Computed values

r2SCAN+rVV10 gives Co_4 on NH-terminated TiN(111), NH filling every site of the next N layer (lowest-energy flat-lying configuration) (remark: an idealized termination) a shortest Co-Co distance within the cluster of 2.46 Å, a shortest distance to a surface N atom of 1.86 Å, a net Bader charge on the cluster of 1.80 e, a net Hirshfeld spin moment on the cluster of 1.9 μB and an adhesion energy against the free cluster frozen in this shape (positive if bound) of 7.86 eV.